* otherwise adsorbate-free GaN(112̄0) surface, reaction NH3(g) + C2H5* → NH2* + C2H6(g) (exchange with a surface group; the molecule's H atom bonds to the surface group's C atom, and the rest of the molecule stays on the surface) at a surface Ga atom, next to an H-covered N atom, in-plane cell area 1.14 nm²: r2SCAN+rVV10 qB(reacting C, TS) -0.53 e